Formula  Symmetry  System  Method  Remark  Result
surface reaction CH2C_ads → CHC_ads + H_ads on RuAl(110), Al/Ru termination  -  -  rev-vdW-DF2  not checked against measurements  reaction energy (each species adsorbed separately) -0.10 eV
substrate-free Hf0.5Zr0.5O2 film 5 cation layers thick, cut parallel to the (111) plane of the non-polar Pbcn crystal  -  indexed with a = 4.9 Å, b = 5.7 Å, c = 5.2 Å, alternating Hf/Zr planes, -1.5% in-plane biaxial strain, unpassivated  r2SCAN+rVV10  not checked against measurements; it may have no barrier to the lower form; only metastable  mean bond length of O bound to 2 cations (at the polarization's negative face) 2.00 Å; mean Bader charge of O bound to 2 cations (at the polarization's negative face) -1.26 e; mean bond length of O bound to 3 cations (at the polarization's negative face) 2.12 Å; mean Bader charge of O bound to 3 cations (at the polarization's negative face) -1.32 e; mean bond length of O bound to 4 cations (at the polarization's negative face) 2.26 Å; mean Bader charge of O bound to 4 cations (at the polarization's negative face) -1.40 e
alpha-TeO2  P41212  Er on Te's site  DFT-HSE06  -  distance from the Er atom to its nearest neighbour, O (charge +3) 2.21 Å; displacement of the Er atom from the lattice site (charge +3) 1.01 Å; distance from the Er atom to its nearest neighbour, O (charge +2) 2.24 Å; displacement of the Er atom from the lattice site (charge +2) 0.92 Å; distance from the Er atom to its nearest neighbour, O (charge +1) 2.20 Å; displacement of the Er atom from the lattice site (charge +1) 0.64 Å
TiB2  P6/mmm  In incorporated on the B sublattice (In_B), chemical potentials bounded by the elemental phases or spontaneous vacancy formation, competing compounds not considered  optB86b-vdW on r2SCAN geometries  not checked against measurements; may not be converged with the cell's size  solution energy (Ti-rich, In from bulk In) 6.92 eV; solution energy (B-rich, In from bulk In) 8.57 eV
a-GeSe  -  reaction Ge-Se + NH3 → Ge-NH2 + H-Se of one molecule with one Ge-Se bond, at the bond site of the lowest-energy saddle point identified  rev-vdW-DF2 on r2SCAN+rVV10 geometries  barely checked against measurements; a learned potential made the glass; probably about 0.2 eV too low, to judge by coupled cluster on molecules  activation barrier (from the molecule's lowest state beside the bond) 1.36 eV
the reaction CoCp(CO)2* → Co(cyclo[CCHCHCHCH])(CO)2* + H* on Co/Si-terminated CoSi(100) precovered with 20.5 Co per nm²  -  1.56 nm² cell  harmonic transition-state theory on optB88-vdW//rev-vdW-DF2  the same calculation in rev-vdW-DF2 missed its lab check on clean surfaces' barriers; may be too fast, as any rise to the separated fragments isn't counted  log10 of the reaction probability per collision from the gas (300 °C) 0.0
V2AlC  P6_3/mmc  O interstitial defect (O_i), P_O2 = 1 bar, solid solution only, compounds not considered  DFT-r2SCAN  not checked against measurements; beyond the dilute limit, so only a formal value  log10 of the solubility in O atoms per host atom (100 °C) 39.4; log10 of the solubility in O atoms per host atom (400 °C) 19.4; log10 of the solubility in O atoms per host atom (800 °C) 10.2
first transition state in the aqueous cleavage of the Si-Cl bond of Si(SiH3)3-Cl (a cluster model of silicon after a halogen's etch) by HF2⁻  -  3 further explicit waters, etchant at 1 mol/L, associative path; at this point: Si-F forms  B3LYP-D4/C-PCM  -  Si-Cl distance (bond to the leaving group) 2.268 Å; magnitude of the imaginary frequency 57 cm-1; Si-F distance (forming bond) 2.215 Å; angle between the forming bond and the bond to the leaving group 180 degrees
Si2N2O  Cmc21  Co on Si's site, net spin 5 μB at charge 0 and 4 μB at charge -1  DD-r2SCAN  such values missed their lab check  vertical emission energy if radiative (electron capture at charge 0) 5.49 eV; vertical photoionization energy (electron release from charge -1) 6.98 eV; vertical emission energy if radiative (hole capture at charge -1) 1.07 eV; vertical photoionization energy (hole release from charge 0) 2.56 eV
F-43m BAs containing 5.7×10²⁰ cm⁻³ of Ge_B defects (1.56% of B sites)  -  periodically repeated neutral dopants, lattice constants fixed at the undoped r2SCAN values, no SOC  HSE06 on r2SCAN geometries  not checked against measurements  shift of the valence band edge on doping (aligned at the host's cores) -0.019 eV; spectral weight kept by the valence band edge 99 %; share of the valence band edge on Ge 0.9 %; shift of the conduction band edge on doping (aligned at the host's cores) -0.082 eV; spectral weight kept by the conduction band edge 98 %; share of the conduction band edge on Ge 3.2 %
the gas-phase abstraction ReF6 + CH3 → ReF5 + CH3F  -  -  ωB97X-D3(BJ)  -  activation entropy at 298 K and 1 bar (from separated reactants, triplet path) -116.5 J/(mol K); zero-point contribution to the activation enthalpy (from separated reactants, triplet path) 9.6 kJ/mol
C  Fd-3m  Mn on C's site, charge 0, spin 1/2, about D2d symmetry, nucleus: C with 4 C at 1.54 to 1.55 Å, 2.96 Å from the atom with the most spin, mean of 4 alike  PBEsol on HSE06 geometries  -  isotropic ¹³C hyperfine coupling a -0.54 MHz; axial ¹³C hyperfine coupling b (A∥ = a + 2b) 0.84 MHz; net spin on the atom (in its Voronoi cell) 0.000 electrons
adsorbate-free W(110)  -  Cl atom (bonded to 3 W of the surface; one of 3 alike) of reacted NbCl5 (split into Cl2Nb (on W) and 3 × Cl (on W)), adsorbate coverage of 0.88 per nm²  r2SCAN on r2SCAN+rVV10 geometries  other products may be lower  Bader charge of Cl (ground state) -0.65 e; Bader charge of Cl (with the core hole, counting its charge) -0.14 e; adsorbate's gain of Bader electrons with the core hole (which overstates the charge transfer) 0.60
monoclinic HfO2  P21/c  Ba on Hf's site next to Ta on Hf's site, net spin 0 μB at charge +1 and 1 μB at charge 0  DFT-r2SCAN  one charge is never the lowest (negative U); the carrier changes its orbital on the way; from an extrapolated curve; such barriers missed their lab check, and real ones can be far lower  classical capture barrier from the configuration-coordinate curves (electron capture at charge +1) 0.02 eV; Marcus capture barrier (electron capture at charge +1) 0.00 eV
Y_Nb in a-Ni60Nb40  -  sample mean, one value per site  RPBE on r2SCAN geometries  the same calculation in r2SCAN missed its lab check; a learned potential made the glass; only 1 site gave a value; sites were chosen for an easy hop of the host's atom  activation energy of the vacancy hop relative to Nb's own (barrier difference less binding) -0.84 eV
intermediate in the aqueous oxidation of the Si-Si bond of SiH2-Si on an edge of a ten-atom cage cut from silicon and capped with H, as on a (100) face (a cluster model of silicon) by H2O2 with F⁻  -  3 further explicit waters, etchant at 1 mol/L, its parts already together, multistep oxidation; at this point: adduct  ωB97M-V/SMD//B3LYP-D4  -  Si-Si Wiberg bond order (bond to the leaving group) 0.92; intrinsic atomic orbital charge on the central Si 0.52 e; intrinsic atomic orbital charge on the leaving Si -0.01 e; Si-O Wiberg bond order (new bond) 0.35
surface reaction MoF6_ad → MoF5_ad + F_ad on Si-terminated MoSi2(112) (tetragonal phase) in the presence of 4.8 coadsorbed I per nm²  -  slab cell with a surface area of 1.24 nm²  harmonic transition-state theory on rev-vdW-DF2  this method missed its lab check on clean surfaces' barriers; the surface itself rearranges; the layer rearranges into a higher form than its reference, and a lower one may exist; a ligand has nearly left the adsorbed molecule; may be too fast, as any rise to the separated fragments isn't counted  log10 of the forward rate constant in s⁻¹ (200 °C) 10.0; log10 of the forward rate constant in s⁻¹ (300 °C) 10.5; log10 of the forward rate constant in s⁻¹ (400 °C) 10.8
ZB InP  -  Mg-P pair (Mg_In–P_In), global-minimum configuration found for each charge state  DD-r2SCAN  -  transition level above valence band (+1/0) 1.19 eV; pressure coefficient of the transition level's height above the valence band (+1/0) 25 meV/GPa; pressure coefficient of the transition level's depth below the conduction band (+1/0) 62 meV/GPa
Ga vacancy decorated with 2 H atoms near the Al2O3/GaN(0001) interface  -  in the GaN, 0.8 Å away from interface 1 with Al2O3, gallium face (0001)  TASK  one site in one model; one charge is only metastable; a broken-symmetry spin state; the same calculation in HSE06 missed its lab check  transition level above valence band of GaN (+1/0) -0.43 eV
Ti-doped Si (Fd-3m, 7.7×10²⁰ cm⁻³, 1.56 at.% substitutional Ti)  -  periodically repeated neutral dopants, lattice constants fixed at the undoped r2SCAN values, no SOC  DFT-r2SCAN  not checked against measurements  shift on doping of the lowest level into which the conduction band edge splits -0.120 eV; spectral weight of the lowest level into which the conduction band edge splits 60 %; shift on doping of the second-lowest level into which the conduction band edge splits 0.178 eV; spectral weight of the second-lowest level into which the conduction band edge splits 16 %; shift on doping of the third-lowest level into which the conduction band edge splits 0.339 eV; spectral weight of the third-lowest level into which the conduction band edge splits 12 %
single adatom of Co on Cu(100) with one quarter of its top-layer sites taken by Ir  -  -  RPBE  not checked against measurements; the adatom is partly embedded, or the surface buckles under it; probably depends on the cell's size; the added element's arrangement is assumed  barrier for exchange with a surface atom 0.338 eV
gaseous MoOCl3  -  name: trichlorooxomolybdenum  binary-encounter-Bethe (BEB) theory on G0W0 levels//ωB97X-D3(BJ)  not checked against measurements  total electron-impact ionization cross section at 70 eV 15.7 Å²; total electron-impact ionization cross section at 100 eV 15.3 Å²; total electron-impact ionization cross section at 200 eV 12.2 Å²; total electron-impact ionization cross section at 500 eV 7.18 Å²; total electron-impact ionization cross section at 1000 eV 4.36 Å²
amorphous In-Ga-Zn oxide (In:Ga:Zn = 3:2:1)  -  O atom (bonded to 2 In and 1 Ga; 3.29 Å from the defect) at interstitial H (charge -1; as a hydroxyl; nearest metals In at 2.6 Å, Zn at 2.6 Å, In at 2.7 Å, Ga at 2.8 Å and Ga at 3.0 Å)  DFT-r2SCAN  not checked against measurements; a learned potential made the glass; it may ionize in a larger cell; metals trap two of the electrons, and in HSE06 such forms are almost never as stable as charge +1; without the cell's charged background, about 0.2 eV higher per unit of positive charge; with the core hole its sign may differ  initial-state O 1s binding-energy shift (relative to its element's mean in the defect-free film) -0.23 eV; initial-state O 1s binding-energy shift (relative to the same atom without the defect) -0.13 eV
hydroxylated bixbyite In2O3(111), with 3.4 bridging OH per nm²  -  Si atom (in C3H9Si; bonded to 3 C, and to O of the surface) of reacted SiMe3Cl (split into C3H9Si (on O) and Cl (on In)), coverage 0.56 per nm²  HSE06 ΔSCF on r2SCAN+rVV10 geometries  its lab check passed, but had no case like this; other products may be lower  core-level Si 2p3/2 binding energy (from the vacuum level of the adsorbate-free surface, calibrated to one measured line) 104.26 eV
F-43m GaSb containing 5.5×10²⁰ cm⁻³ of Zn_Ga defects (3.12% of Ga sites)  -  non-SOC calculation, ordered array of charge-neutral dopants, undoped r2SCAN+rVV10 cell parameters  TASK on r2SCAN geometries  not checked against measurements  number of free holes per dopant 1
wurtzite AlN(0001) thin-film capacitor with its top and bottom Pt(111) electrodes shorted together  -  8 cation planes thick, fcc Pt strained to fit the film, abrupt single-domain model, with 1/3 N added for each outermost cation at its top interface, polarized away from the top interface, at the interface that the polarization points toward  r2SCAN+rVV10  not checked against measurements; an electrode reconstructed  areal density of contacts from the film's Al to the electrode's Pt 28.0 per nm²; shortest length of contacts from the film's Al to the electrode's Pt 2.47 Å; mean length of contacts from the film's Al to the electrode's Pt 2.72 Å
amorphous InGaZnO_x (In/Ga/Zn molar ratio 1/4/1)  -  O atom (bonded to 1 In, 1 Ga and 1 Zn; 3.69 Å from the defect) at an O vacancy (charge 0; the missing O was bonded to 1 In, 1 Ga and 1 Zn; nearest metals Ga at 1.5 Å, In at 1.8 Å, Zn at 2.5 Å, Ga at 3.3 Å and Ga at 3.5 Å)  DFT-r2SCAN  not checked against measurements; a learned potential made the glass; with the core hole its sign may differ  initial-state O 1s binding-energy shift (relative to its element's mean in the defect-free film) -0.30 eV; initial-state O 1s binding-energy shift (relative to the same atom without the defect) 0.01 eV
a-As2Se3  -  one He atom, at the top of the barrier in one periodic cell's bottleneck, closest contact 2.61 Å between He of the gas and Se of the glass, opening centred 2.08 Å from the nearest atom of the undisturbed structure  r2SCAN+rVV10  a learned potential made the glass; a lower path may be missing  harmonic wavenumber of the guest with the glass held still (highest mode) 390 cm-1; harmonic wavenumber of the guest with the glass held still (2nd highest mode) 320 cm-1
a-SiOCN containing 11 at.% H (Si40O40N18C10H14 cell)  -  reaction Si-C + HCl → Si-Cl + H-C of one molecule with one Si-C bond, attack on Si bonded to 3 O and 1 C, cleaving one 1.98 Å bond to C that carries 2 H and 2 Si, at 101°, 102° and 140° to that bond, site chosen for low TS energy  transition-state theory on r2SCAN+rVV10  not checked against measurements; the glass is a bond-switching model; may be several orders of magnitude too high; a higher saddle may lie on the way; no tunnelling or back reaction  log10 of the rate constant in s⁻¹ (once the molecule is beside the bond, 25 °C) 2.1
amorphous InGaZnO_x (In/Ga/Zn molar ratio 2/1/1)  -  Zn atom (bonded to 4 O; 3.43 Å from the defect) at an O vacancy holding one H (charge -1; as H on metal; the missing O was bonded to 1 In, 1 Ga and 1 Zn; nearest metals Zn at 1.5 Å, Ga at 1.8 Å, In at 2.0 Å, Ga at 2.7 Å and Zn at 3.5 Å)  DFT-r2SCAN  not checked against measurements; a learned potential made the glass; the structure isn't a minimum in HSE06; it may ionize in a larger cell; metals trap two of the electrons, and in HSE06 such forms are almost never as stable as charge +1; without the cell's charged background, about 0.2 eV higher per unit of positive charge; with the core hole its sign may differ  initial-state Zn 1s binding-energy shift (relative to its element's mean in the defect-free film) 0.13 eV; initial-state Zn 1s binding-energy shift (relative to the same atom without the defect) 0.03 eV
ZrO2:La (6.25 cat%) in the monoclinic P21/c phase with compensating V_O on 1.56% of sites  -  epitaxially strained to the (001) plane of the polar phase at 0% biaxial strain, in its own lowest-energy orientation, single Zr30La2O63 SQS  HSE06 on r2SCAN+rVV10 geometries  not checked against measurements  highest filled level relative to the polar Pca21 film's (aligned at the anions) -0.07 eV; lowest empty level relative to the polar Pca21 film's (aligned at the anions) 0.07 eV
Si diffusion along the Σ7 (321)[-111] symmetric tilt grain boundary in bcc Mo  -  -  RPBE  the same calculation in r2SCAN missed its lab check  segregation energy from its most stable site in bulk Mo (negative if bound) -0.91 eV